First-principles data

* SnGe<sub>3</sub>Se<sub>3</sub>Te in Pm: rVV10 volume per atom 27.5 Å3/atom
* PtNi<sub>2</sub>Si<sub>3</sub> in P4/mmm: BEEF-vdW ΔH<sub>f</sub> -0.21 eV atom⁻¹
* β-B<sub>2</sub>O<sub>3</sub>: AFQMC crystal binding energy relative to isolated atoms 6.646 eV atom⁻¹; vs measured: B2O3 (phase not stated): cohesive energy = 6.5206 eV per atom (298 K, enthalpy of atomisation at 298.15 K)
* La2ZnSi in Fm-3m: DFT (PBEsol) electrical resistivity at 300 K 46.2 μΩ cm